DFT results

RPBE//rev-vdW-DF2 predicts that surface decomposition of WOF* to WF* + O* on the Si termination of tetragonal-phase WSi2(112) has an Ea from the adsorbed reactant of 1.12 eV. RPBE//rev-vdW-DF2 predicts that the reaction Ti(CH3CH(CH2)CH3)CpCl2* → TiCpCl2* + CH3CH(CH2)CH3* on Al-terminated Al3Ti(110) (remark: the saddle is mainly another motion than the bond's breaking) has an Ea from the adsorbed reactant of 0.59 eV. optB88-vdW//rev-vdW-DF2 predicts that CH3CH(CH2)CH3* → CH3C(CH2)CH3* + H* on the Al-terminated θ-CuAl2(001) surface (remark: the same calculation in rev-vdW-DF2 missed its lab check) has an Ea from the adsorbed reactant of 0.90 eV. RPBE//rev-vdW-DF2 predicts that the reaction Al(hfac)(CH3)2* → Al(CH3)2* + hfac* on Rh(111) (hfac: hexafluoroacetylacetonate) (remark: a bond is so stretched that an adsorbate may be little more than its pieces; DFT didn't follow the whole path; the reactant is unbound in this method, so this means little) has an Ea from the adsorbed reactant of 0.86 eV. RPBE//rev-vdW-DF2 predicts that the loss of one H atom from adsorbed CHNHC to the Ni(111) surface, leaving CNHC* and H* has an Ea from the adsorbed reactant of 1.03 eV. r²SCAN+rVV10//rev-vdW-DF2 gives CH3CH(CH3)NC(CH3)NC(CH)CH3* → CH3CH(CH3)NC(CH3)N* + CH3CCH* on Co/Si-terminated CoSi(100) (remark: the same calculation in rev-vdW-DF2 missed its lab check; the slab's lower magnetic state isn't used) an Ea from the adsorbed reactant of 0.54 eV. RPBE//rev-vdW-DF2 predicts that the loss of one H atom from adsorbed CH3C(CH3)OH to the Mo(110) surface, leaving CH3C(CH2)OH* and H* has an Ea from the adsorbed reactant of 0.39 eV. rev-vdW-DF2 gives the reaction SiCl* → Cl* + Si* on Si-terminated Mo5Si3(110) (remark: this method missed its lab check; the saddle is mainly another motion than the bond's breaking) an Ea from the adsorbed reactant of 0.93 eV. rev-vdW-DF2 predicts that the reaction SiH2I* → SiH2* + I* on Si-terminated hexagonal MoSi2(10-11) (remark: this method missed its lab check; the surface itself rearranges) has an Ea from the adsorbed reactant of 0.08 eV. RPBE//rev-vdW-DF2 predicts that the reaction CH2CHCH2(a) → CH2CHCH(a) + H(a) on RhSi(011) in the MnP structure with Si termination (axes b < a < c) has an Ea from the adsorbed reactant of 0.99 eV. RPBE//rev-vdW-DF2 gives CHNC(a) → CH(a) + CN(a) on the ruthenium (0001) surface an Ea from the adsorbed reactant of 0.51 eV. RPBE//rev-vdW-DF2 predicts that the reaction cyclo[CH2CH2CHCHCH]* → CpH* + H* on Ru/Si-terminated CsCl-type RuSi(110) has an Ea from the adsorbed reactant of 0.63 eV. rev-vdW-DF2 predicts that the reaction Co(acac)* → Co(CH3C(O)CHC(CH2)O)* + H* on Al/Co-terminated CoAl(110) (acac: acetylacetonate) (remark: this method missed its lab check; the program warned about an electronic state) has an Ea from the adsorbed reactant of 0.85 eV. RPBE//rev-vdW-DF2 gives CH2NCH2* → CH2N* + CH2* on N/Ti-terminated TiN(100) an Ea from the adsorbed reactant of 1.74 eV. optB88-vdW//rev-vdW-DF2 predicts that the reaction Ir(MeCp)(chd)* → Ir(cyclo[CH2CHCHCHCHCH])(MeCp)* + H* on Ir(211) (chd: 1,3-cyclohexadiene) (remark: the same calculation in rev-vdW-DF2 missed its lab check; DFT didn't follow the whole path) has an Ea from the adsorbed reactant of 1.01 eV and an energy of the activated complex relative to the reactant in the gas phase of -3.76 eV. r²SCAN+rVV10//rev-vdW-DF2 gives the splitting of CHCC* into CH* and C2* on the TaSi2(10-12) surface with silicon as the outermost layer (remark: the same calculation in rev-vdW-DF2 missed its lab check; the surface itself rearranges) an Ea from the adsorbed reactant of 1.47 eV. r²SCAN+rVV10//rev-vdW-DF2 gives the reaction SiH3SiH2* → SiH3* + SiH2* on Si-terminated PtSi(011) (axes b < a < c) (remark: the same calculation in rev-vdW-DF2 missed its lab check) an Ea from the adsorbed reactant of 0.79 eV. RPBE//rev-vdW-DF2 gives the reaction cyclo[C(CH2CH3)(SiCl2)CHCHCHCH]* → cyclo[C(CH2CH3)(SiCl)CHCHCHCH]* + Cl* on Ni/Si-terminated NiSi(111) (remark: the saddle has no imaginary mode on a rigid slab; the barrier may be too low, as DFT didn't follow the whole path) an Ea from the adsorbed reactant of 0.19 eV. rev-vdW-DF2 predicts that loss of one H atom from adsorbed RuH2(PF3) to the surface, forming RuH(PF3)* and H*, on Al-terminated RuAl(100) (remark: this method missed its lab check) has an Ea from the adsorbed reactant of 0.99 eV. RPBE//rev-vdW-DF2 predicts that the reaction Mo(NH3)(Cp)* → Mo(NH3)* + (Cp)* on Mo/N-terminated β-Mo2N(001) (remark: DFT didn't follow the whole path) has an Ea from the adsorbed reactant of 1.20 eV. RPBE//rev-vdW-DF2 gives the surface reaction SiHN(CH3)2(a) → N(CH3)2(a) + SiH(a) over Ni-terminated Ni2Si(100) (δ phase, axes b < a < c) an Ea from the adsorbed reactant of 1.39 eV. r²SCAN+rVV10//rev-vdW-DF2 predicts that the reaction acac* → CH3C(O)CHC(CH2)O* + H* on Sc/Si-terminated ScSi(010) (axes c < a < b) (acac: acetylacetonate) (remark: the same calculation in rev-vdW-DF2 missed its lab check; the program warned about an electronic state) has an Ea from the adsorbed reactant of 0.70 eV. rev-vdW-DF2 gives the reaction Ti(CH3NCH2)(N(CH3)2)Cl2* → Ti(N(CH3)2)Cl2* + CH3NCH2* on Si/Ti-terminated C54-TiSi2(131) (axes a < b < c) (remark: this method missed its lab check) an Ea from the adsorbed reactant of 0.28 eV. rev-vdW-DF2 predicts that the reaction TiCl4* → TiCl3* + Cl* on Al-terminated γ-TiAl(110) (remark: this method missed its lab check) has an Ea from the adsorbed reactant of 0.58 eV and an energy of the activated complex relative to the reactant in the gas phase of -1.87 eV.